Calculated properties

Q: What does DFT (PBEsol) give for polar orthorhombic HfO₂ (space group 29) with cation-site Ba at 3.12% and compensating O vacancies on 1.56% of the O sublattice ((001) film, -3% biaxial strain, Hf₃₁BaO₆₃ SQS cell, homogeneous polarization switching with polar and spacer layers interchanged) (remark: not checked against measurements)?
A: The ΔEsw (switching barrier) is 97.9 meV per formula unit, the total energy change on polarization reversal with the dopant configuration frozen is 41.0 meV per formula unit and the switched charge density along c divided by two (Ps) is 58.8 μC cm⁻².

Q: What does ωB97M-V//r²SCAN+rVV10 give for SiMe3(OEt) adsorbed on amorphous SiO2 with 4.1 Si-CH3 per nm² (adsorbed without dissociation, 0.69/nm²) (remark: not checked against measurements; one small patch, and a learned potential made the glass)?
A: The ΔE_ads (negative means binding) is -0.71 eV.

Q: What does r²SCAN on r²SCAN+rVV10 geometries give for a Si atom (in C2H6ClSi; bonded to 2 C and Cl, and to 3 Cu of the surface) of reacted SiMe2Cl2 (split into C2H6ClSi (on Cu) and Cl (on Cu)) on clean Cu(111) (1.14 nm⁻² coverage) (remark: other products may be lower)?
A: The Bader atomic charge q(Si) in the electronic ground state is 1.95 e, the Bader charge on core-ionised Si, counting the hole's positive charge is 1.15 e and the Bader electron gain ΔN of the adsorbate in response to core ionization (overestimates the transferred charge) is 0.91.

Task: estimate the r2SCAN meta-GGA result for an As atom occupying a Si lattice site next to a vacant C site in 4H-SiC (on a hexagonal Si lattice site and a quasi-cubic C lattice site, total spin moment 0 μB in the +3 charge state and 1 μB in the +2 charge state) (remark: the pair isn't bound at some charges; such energies were too low in their lab check).
Answer: photon energy of vertical emission on electron capture at charge +3, if radiative 1.82 eV and optical ionization energy (vertical) for hole detrapping from charge +3 0.78 eV

Q: What does PBE0-D3(BJ)//ωB97X-D3(BJ) give for gaseous Ni(CO)3(NMe3) (name: tricarbonyl(trimethylamine)nickel) (remark: not checked against measurements; the double hybrid and the other functionals disagree)?
A: The vertical ionization potential is 7.29 eV and the adiabatic ionisation energy is 6.82 eV.

Q: What does HSE06 on r²SCAN+rVV10 geometries give for a 180° ferroelectric domain wall lying in the (112̄0) plane of wurtzite Al₀.₅₀₀Ga₀.₅₀₀N (armchair IDB, one randomly generated alloy supercell, N = 240 sites) (remark: not checked against measurements)?
A: The domain wall energy is 337 mJ/m² and the average Peierls-type barrier for one-step motion of a flat domain wall is 330 mJ/m².

Task: estimate the HSE06-D3(BJ)//r²SCAN+rVV10 result for the reaction RuCpEt(CO)2 → Ru(C5H5)Et(CO)* + CO (RuCpEt(CO)2 = dicarbonyl(cyclopentadienyl)(ethyl)ruthenium) on (0001) surface of β-Si₃N₄ with 6.0 OH and 6.0 NH groups per square nanometre (1.50 nm² of surface per supercell) (remark: r2SCAN+rVV10 missed its lab check on barriers; the slab has a lower form).
Answer: transition-state energy relative to the adsorbed state 2.17 eV and transition-state energy relative to the separated reactants 1.45 eV

Q: What does r²SCAN+rVV10 give for a 5-atom Al cluster on hydroxylated α-Al₂O₃(0001), with 15.3 bridging OH per nm² (remark: this method missed its lab check; reactions weren't searched for, so a lower one may exist)?
A: The energy of the surface-bond-breaking configuration relative to the lowest-energy intact configuration is -1.02 eV.

Q: What does r²SCAN-D4//PBE0-D3(BJ) give for the gas-phase reaction [RhCl(PF3)2]2 → 2 RhCl(PF3)2 (remark: not checked against measurements)?
A: The heat of dissociation at 298 K is 217.7 kJ mol⁻¹.

Task: estimate the rev-vdW-DF2 result for CH3OH adsorbed on Al-terminated Al3Ti(110).
Answer: minimum adsorbate–surface O–Al distance 2.05 angstrom, length of the longest C-H bond within the adsorbed species 1.10 angstrom, C–O bond length in the adsorbate 1.46 angstrom and O–H bond length in the adsorbate 0.99 angstrom

Task: estimate the PBEsol (partly with r²SCAN force constants) + T-matrix and Boltzmann transport result for a B atom occupying a Ga lattice site in zinc-blende GaP (F4̄3m) (neutral charge state, defect density 1×10²⁰ cm⁻³) (remark: the same calculation in r2SCAN missed its lab check).
Answer: ⟨τph-def⁻¹⟩ at 0.5 THz (IFC perturbation only) 0.0054 ns⁻¹, ⟨τph-def⁻¹⟩ at 1 THz (IFC perturbation only) 0.095 ns⁻¹, ⟨τph-def⁻¹⟩ at 1.5 THz (IFC perturbation only) 0.68 ns⁻¹, ⟨τph-def⁻¹⟩ at 2 THz (IFC perturbation only) 4.0 ns⁻¹ and ⟨τph-def⁻¹⟩ at 3 THz (IFC perturbation only) 49 ns⁻¹

Task: estimate the r²SCAN+rVV10//rev-vdW-DF2 result for an adlayer of CHC on Mo(321) (1.11 nm² cell) (remark: a forced packing, past saturation).
Answer: average formation energy per adsorbed species at 11.7 per square nanometre, relative to CH₄ and H₂ in the gas phase 2.82 eV

Q: What does DD-r²SCAN give for a Pb atom occupying a Hf lattice site in monoclinic HfO₂ (total spin moment of 0 μB in the 0 charge state and 1 μB in the -1 charge state) (remark: one charge is never the lowest (negative U); the host also self-traps holes; such barriers missed their lab check, and real ones can be far lower)?
A: The ΔEb for hole capture, q = -1 (classical, from potential energy curves along the configuration coordinate) is 1.79 eV and the activation barrier for capture of a hole at charge -1, Marcus model is 1.35 eV.

Q: What does r²SCAN+rVV10 give for perovskite GdScO3 (stress-free, space group Pnma) (remark: not checked against measurements; 4f levels left out)?
A: The fraction of O character at the top of the valence band is 0.95, the Sc-projected weight of the conduction band edge is 0.81, the Gd-projected weight of the conduction band edge is 0.10 and the O-projected weight of the conduction band edge is 0.08.

Task: estimate the r²SCAN+rVV10 result for a freestanding (101̄0)-oriented film of wurtzite GaN (P63mc, 6 cation layers thick) (cell: 2×1, cell area: 33 Å², HCl uptake: 2 per face per cell) (remark: not checked against measurements).
Answer: layer-averaged cation Bader charge (cation layer 1 from the surface, mean of top and bottom) 1.64 e, layer-averaged cation Bader charge (cation layer 2 from the surface, mean of top and bottom) 1.62 e and layer-averaged cation Bader charge (cation layer 3 from the surface, mean of top and bottom) 1.62 e

Task: estimate the r2SCAN meta-GGA result for an O atom (neighbours In at 2.10 Å (which has 5 O), In at 2.16 Å (4 O), In at 2.26 Å (6 O), In at 2.45 Å (6 O); 2.27 Å from the defect) at an O vacancy (charge +2; the missing O was bonded to 3 In; nearest metals In at 2.1 Å, In at 2.2 Å, In at 2.3 Å, In at 3.2 Å and In at 3.3 Å) in In-Ga-Zn oxide (amorphous, 3:1:1 metal atomic ratio) (remark: such values missed their lab check; a learned potential made the glass).
Answer: ¹⁷O quadrupolar coupling constant C_Q 2.89 MHz and EFG asymmetry parameter η 0.43

Q: What does transition-state theory on HSE06-D3(BJ)//r²SCAN+rVV10 give for the reaction Si-H* + SiMe3Cl → Si-SiMe3* + HCl (ligand exchange on a hydrogen-ended surface) on H-saturated Si(100)-(2×1) dimer surface, one H per dimer atom (slab model with a 1.18 nm² lateral cell) (remark: not checked against measurements)?
A: The log10 of the surface reaction rate constant in s⁻¹, starting from the adsorbed state, at 300 °C is -3.4 and the log10 of the surface reaction rate constant in s⁻¹, starting from the adsorbed state, at 400 °C is -1.1.

Task: estimate the ωB97M-V//ωB97X-D3(BJ) result for gaseous WF4⁻ (doublet, anion of: tungsten tetrafluoride).
Answer: ΔE_elec (quartet − doublet) 0.22 eV

Task: estimate the rev-vdW-DF2 with spin-orbit coupling result for the AbA-CaC-AbA polytype of 3-layer WS₂ (registry given bottom first, anions in caps) (remark: not checked against measurements).
Answer: fraction of the CBM state localized on layer 2 from the bottom 57 % and fraction of the CBM state localized on layer 3 from the bottom 22 %

Task: estimate the LDA on r²SCAN+rVV10 geometries result for a freestanding (101̄0)-oriented film of wurtzite ZnO (P63mc, 5 cation layers thick) (clean surface) (remark: not checked against measurements).
Answer: surface energy γ (mean of both faces) 1.13 J m-2, formation energy E_f with respect to bulk wurtzite (P63mc) 237.5 meV per cation and absolute difference in E_vac between the top and bottom surfaces 0.01 eV

Task: estimate the HSE06 on r²SCAN geometries result for an In atom (bonded to 6 O; 3.66 Å from the defect) at interstitial H (charge +1; as a hydroxyl; nearest metals Zn at 2.4 Å, Ga at 2.5 Å, In at 2.7 Å, Zn at 2.8 Å and Ga at 3.1 Å) in In-Ga-Zn oxide (amorphous, 2:1:1 metal atomic ratio) (remark: such values missed their lab check, which had only other elements; a learned potential made the glass).
Answer: ¹¹⁵In quadrupolar coupling constant C_Q 215 MHz

Task: estimate the r2SCAN meta-GGA result for an O atom (bonded to 3 Ga; 2.60 Å from the defect) at interstitial H (charge -1; as H on metal; nearest metals Zn at 1.7 Å, Zn at 1.8 Å, Ga at 2.5 Å, Zn at 3.1 Å and Ga at 3.3 Å) in non-crystalline Ga-Zn oxide of metal composition Ga:Zn = 1:1 (remark: not checked against measurements; a learned potential made the glass; usually not the lowest form at this charge; without the cell's charged background, about 0.2 eV higher per unit of positive charge; with the core hole its sign may differ).
Answer: initial-state ΔBE(O 1s) vs. the O mean in the defect-free film 0.07 eV and O 1s binding energy shift without final-state effects, relative to the same atom in the absence of the defect -0.18 eV

Task: estimate the binary-encounter-Bethe (BEB) theory on Hartree-Fock orbitals with an ωB97M-V threshold result for gaseous CO (name: carbon monoxide) (remark: not checked against measurements).
Answer: total ionization cross section at an incident electron energy of 15 eV 0.0359 Å², total ionization cross section at an incident electron energy of 20 eV 0.406 Å², total ionization cross section at an incident electron energy of 30 eV 1.29 Å², total ionization cross section at an incident electron energy of 50 eV 2.19 Å², total ionization cross section at an incident electron energy of 70 eV 2.52 Å² and total ionization cross section at an incident electron energy of 100 eV 2.62 Å²

Q: What does r²SCAN+SOC give for monoclinic Ni₅Sb₂ (C2/m) (crystal structure from r²SCAN, cell edges b, c, a in order of increasing length)?
A: The ⟨vF⟩ is 3.69 ×10⁵ m/s.

Q: What does r²SCAN+rVV10 give for wurtzite AlN with Mg on 16.7% of the cation sites and Hf on 16.7% of the cation sites ((0001) film at +2% biaxial strain, one quasi-random Al32Mg8Hf8N48 cell, single domain) (remark: this method missed its lab check)?
A: The d33,eff of a clamped film along the film normal is 17.39 pm/V.

Task: estimate the r2SCAN meta-GGA result for the 24 In atoms in low-density non-crystalline InGaZnO₄ (mass density 5.24 g/cm³) (defect-free, melt-quenched sample 7) (remark: not checked against measurements; a learned potential made the glass).
Answer: initial-state In 1s core-electron binding energy (CEBE) relative to the mean of all In atoms, averaged across the 4 with bonds to 4 O 0.16 eV, initial-state In 1s core-electron binding energy (CEBE) relative to the mean of all In atoms, averaged across the 14 with bonds to 5 O -0.08 eV and initial-state In 1s core-electron binding energy (CEBE) relative to the mean of all In atoms, averaged across the 6 with bonds to 6 O 0.08 eV

Q: What does HSE06 on r²SCAN+rVV10 geometries give for an unsupported 6-cation-layer ZrO₂ (010) slab cleaved from the centrosymmetric orthorhombic Pbcn phase (indices in the a, b, c = 5.0, 5.6, 5.2 Å setting, adsorbate-free) (remark: not checked against measurements; the Pbcn crystal isn't quite a minimum; the film left that phase as it relaxed, and what it became depends on the search; the k-mesh can miss a band edge)?
A: The E_vac − E_VBM averaged over both surfaces is 8.27 eV, the χ (mean of both faces) is 3.30 eV and the computed energy gap (counting any surface states) is 4.97 eV.

Q: What does r²SCAN+rVV10 give for a surface Ir atom (bonded to 9 Ir, and to Br of the adsorbate; 1.2 Å below the adsorbate-free surface's top heavy atom) beside intact adsorbed Br2 on Ir(111) surface with a 1/4 ML (2×2) oxygen overlayer in fcc hollow sites (0.98 nm⁻² coverage) (remark: at best metastable, as a reacted form is lower)?
A: The shortest Ir–Ir bond is 2.70 angstrom, the length of the longest iridium–iridium bond is 2.75 angstrom and the Ir–Br(ads) bond length is 2.45 angstrom.

Q: What does r2SCAN meta-GGA give for B2 ScCu (remark: not checked against measurements)?
A: The electron-phonon coupling strength λ is 0.476, the transport e-ph coupling strength λtr is 0.625 and the ωln (log-averaged phonon frequency) is 11.3 meV.

Task: estimate the HSE06 on r²SCAN geometries result for one Tl interstitial in carbon-doped oxide (SiCOH) with one in four bridges being CH₂ (mean of per-cell minimum-energy sites) (remark: not checked against measurements; the glass is a bond-switching model).
Answer: trap level Et − Ev (+/0) 4.41 eV

Q: What does r2SCAN meta-GGA give for HfO₂ in the tetragonal P42/nmc structure with Mg replacing 3.12% of the cations, charge-balanced by vacancies on 1.56% of the O sites (Hf₃₁MgO₆₃ SQS supercell, one configuration, matched to the polar phase's (001) plane at -1% biaxial strain, own lowest-energy orientation) (remark: the same calculation in r2SCAN+rVV10 missed its lab check; the tetragonal cell is distorted, and is tetragonal only on average)?
A: The orientationally averaged static dielectric constant, clamped cell is 27.4, the ε⊥ at constant strain (4-fold axis in-plane) is 32.6, the minimum principal static dielectric constant (clamped, constant strain) is 20.4, the ε2^S (static, ε1^S ≤ ε2^S ≤ ε3^S, principal values) is 26.9 and the highest principal static relative permittivity at constant strain is 35.0.

Task: estimate the r2SCAN meta-GGA result for Cl substituting for Al at the Σ7 (321)[1̄11] symmetric tilt grain boundary in CsCl-type RuAl (solute concentration at the boundary of 1 atom/1.00 nm²) (remark: not checked against measurements).
Answer: ΔE_seg for the lowest-energy segregation site, bulk RuAl substitutional reference (negative = attractive) -1.09 eV